First-principles data

Compound  Case  Functional  Remark  Result
Al-terminated NiAl(100) with one Al atom in the surface plane replaced by Mg  -  RPBE on rescaled rev-vdW-DF2 geometries  the same calculation in rev-vdW-DF2 missed its lab check on pure metals; the clean slab may be magnetic  substitution energy (Mg taken from solid Mg, Al returned to solid Al) -0.28 eV
Ag at one N site 2.1 Å deep in the TiN(100) slab  -  RPBE on rescaled rev-vdW-DF2 geometries  the same calculation in rev-vdW-DF2 missed its lab check on pure metals  substitution energy (Ag taken from solid Ag, N returned to gaseous NH3 minus 3/2 H2) 7.35 eV; segregation energy (from the like site 4.3 Å deep, negative if this site is favored) -0.05 eV
single In-for-Co substitution 3.8 Å under the mixed Co–Si termination of CoSi2(110)  -  RPBE on rescaled rev-vdW-DF2 geometries  the same calculation in rev-vdW-DF2 missed its lab check on pure metals  substitution energy (In taken from gaseous InH3 minus 3/2 H2, Co returned to ferromagnetic solid Co) 2.09 eV
Pd substituting for one Ti atom at a depth of 1.3 Å in Al-terminated γ-TiAl(110)  indices given with respect to the four-atom unit cell  rev-vdW-DF2  this method missed its lab check on pure metals  substitution energy (Pd taken from solid Pd, Ti returned to solid Ti) -0.61 eV; segregation energy (from the like site 4.2 Å deep, negative if this site is favored) -0.21 eV
single Ir dopant replacing a host atom 2.2 Å under the Ta(110) surface  -  BEEF-vdW on rescaled rev-vdW-DF2 geometries  the same calculation in rev-vdW-DF2 missed its lab check on pure metals  substitution energy (Ir taken from solid Ir, Ta returned to solid Ta) -1.35 eV; segregation energy (from the like site 4.6 Å deep, negative if this site is favored) 0.48 eV
Ag in place of one Mo atom 1.4 Å below the Mo(100) surface  -  RPBE on rescaled rev-vdW-DF2 geometries  the same calculation in rev-vdW-DF2 missed its lab check on pure metals; run without spin, though it may be magnetic  substitution energy (Ag taken from solid Ag, Mo returned to solid Mo) 1.51 eV; segregation energy (from the like site 4.6 Å deep, negative if this site is favored) -0.61 eV
In on Ru's site in amorphous Ru37Ta37N26  mean over sites  RPBE on r²SCAN geometries  not checked against measurements; a learned potential made the glass; only 2 sites gave a value  substitution energy (against bulk In and bulk Ru) 0.94 eV
Ag_Ti defect 0.4 Å beneath the Si/Ti-terminated (210) surface of TiSi  axes b < c < a  rev-vdW-DF2  this method missed its lab check on pure metals  substitution energy (Ag taken from solid Ag, Ti returned to solid Ti) 1.44 eV; segregation energy (from the like site 5.1 Å deep, negative if this site is favored) -1.82 eV
Ti(0001) with one top-layer Ti atom replaced by Sn  -  RPBE on rescaled rev-vdW-DF2 geometries  the same calculation in rev-vdW-DF2 missed its lab check on pure metals; magnetic, but relaxed without spin  substitution energy (Sn taken from solid α-Sn, Ti returned to solid Ti) -2.17 eV
Be at an Zr site in a-Ni50Zr50  average over sites  DFT-r2SCAN  not checked against measurements; a learned potential made the glass; only 2 sites gave a value  substitution energy (against bulk Be and bulk Zr) 0.51 eV
Sb in place of one Ta atom 0.9 Å below the N-terminated ε-TaN(10-11) surface  Sb relaxes off the site  BEEF-vdW on rescaled rev-vdW-DF2 geometries  the same calculation in rev-vdW-DF2 missed its lab check on pure metals; metastable, as a structure with a displaced host atom lies lower  substitution energy (Sb taken from gaseous SbH3 minus 3/2 H2, Ta returned to solid Ta) 0.88 eV; segregation energy (from the like site 3.3 Å deep, negative if this site is favored) -2.52 eV
Sb on Ta's site in amorphous TaC  mean over sites  DFT-r2SCAN  not checked against measurements; a learned potential made the glass  substitution energy (against bulk Sb and bulk Ta) 4.34 eV